DFT results

Q: What does r²SCAN+rVV10 give for La6RuI10 [P-1]?
A: The density is 5.11 g/cm³, the energy above competing phases is 17 meV/atom and the cohesive energy is 4.23 eV/atom.

Task: estimate the r2SCAN result for HfNi4Pt [F-43m].
Answer: density 13.40 g/cm³, energy above competing phases -20 meV/atom, cohesive energy 5.63 eV/atom and states at Fermi level 0.63 per eV per atom

Task: estimate the r²SCANh result for Lu15UW7SbO48 [P1].
Answer: density 9.64 g/cm³ and energy above competing phases 33 meV/atom

Task: estimate the r²SCAN+rVV10 result for PtSnI6 [R-3].
Answer: density 6.17 g/cm³, energy above competing phases 86 meV/atom and cohesive energy 2.53 eV/atom

Q: What does r2SCAN give for Pb4Ru4O13 [F-43m]?
A: The density is 8.78 g/cm³, the cohesive energy is 4.76 eV/atom and the states at Fermi level is 0.274 per eV per atom.

Task: estimate the r2SCAN result for Ni2GaSi3H [Aem2] (spin-unpolarized).
Answer: density 5.42 g/cm³, cohesive energy 4.20 eV/atom and states at Fermi level 0.224 per eV per atom

Q: What does r2SCAN give for ScSn2 [P6_222]?
A: The density is 6.66 g/cm³, the energy above competing phases is 74 meV/atom, the cohesive energy is 3.92 eV/atom and the states at Fermi level is 0.63 per eV per atom.

Q: What does HSE06 give for Zn14AuHf13O42 [P1]?
A: The density is 8.41 g/cm³ and the energy above competing phases is 99 meV/atom.

Task: estimate the r2SCAN result for TiIr2 [Immm] (spin-unpolarized).
Answer: density 16.34 g/cm³, cohesive energy 6.84 eV/atom and states at Fermi level 1.197 per eV per atom

Q: What does r2SCAN give for VOsBe2 [I4/mmm]?
A: The density is 9.86 g/cm³, the cohesive energy is 5.25 eV/atom and the states at Fermi level is 0.455 per eV per atom.

Q: What does r2SCAN give for Sc5Th2Zr3C4N6 [Cm]?
A: The density is 6.72 g/cm³, the cohesive energy is 6.91 eV/atom and the states at Fermi level is 0.127 per eV per atom.

Task: estimate the SCAN result for SrLaSiO3N [Pnma].
Answer: density 5.57 g/cm³

Task: estimate the r2SCAN result for Mg5Zn3O8 [P4/mmm].
Answer: density 4.89 g/cm³ and cohesive energy 4.67 eV/atom

Q: What does r2SCAN give for Nb2Co3Ge [P6_3/mmc]?
A: The density is 8.82 g/cm³, the cohesive energy is 5.40 eV/atom and the states at Fermi level is 0.628 per eV per atom.

In the lab, Co3O4 (Fd-3m) shows a density of 6.07 g/cm³ (288 to 298 K) and a cohesive energy of 3162 kJ/mol (standard enthalpy of atomisation at 298 K).
Task: estimate the r2SCAN result for spinel tricobalt tetroxide.
Answer: density 6.14 g/cm³ and cohesive energy 5.01 eV/atom

As measured, SrWO4 (scheelite, I41/a) has a density of 6.354 g/cm³.
Task: estimate the r2SCAN result for strontium tungstate (SrWO4) [Cmc2_1].
Answer: density 6.89 g/cm³, energy above competing phases 99 meV/atom and cohesive energy 6.31 eV/atom

Q: What does r2SCAN give for Sc8Hf6N9 [R3m]?
A: The density is 8.09 g/cm³, the energy above competing phases is 42 meV/atom, the cohesive energy is 6.61 eV/atom and the states at Fermi level is 0.30 per eV per atom.

Q: What does r²SCAN+U+rVV10 give for Pb2Mn3O8 [C2/m]?
A: The density is 6.96 g/cm³ and the energy above competing phases is -3 meV/atom.

Task: estimate the optB86b-vdW result for Mo2TeI2 [Cmcm].
Answer: density 6.44 g/cm³ and energy above competing phases 17 meV/atom

Q: What does r2SCAN give for MgSnF6 [R-3]?
A: The density is 3.98 g/cm³, the energy above competing phases is -94 meV/atom and the cohesive energy is 4.45 eV/atom.

Q: What does r2SCAN give for ScTi3Ni3Pt9 [P4/mmm]?
A: The density is 15.29 g/cm³, the energy above competing phases is 25 meV/atom and the cohesive energy is 6.09 eV/atom.

Task: estimate the r2SCAN result for Zn4Be3Ge3O12S [P-43n].
Answer: density 4.30 g/cm³, energy above competing phases -11 meV/atom and cohesive energy 4.90 eV/atom

Task: estimate the r²SCAN+rVV10 result for Ca4GeSeS4 [C2/m].
Answer: density 3.21 g/cm³, energy above competing phases 26 meV/atom and cohesive energy 4.80 eV/atom

Q: What does r2SCAN give for AcN2 [C2/c]?
A: The density is 8.76 g/cm³, the energy above competing phases is -71 meV/atom, the cohesive energy is 5.30 eV/atom and the states at Fermi level is 0.55 per eV per atom.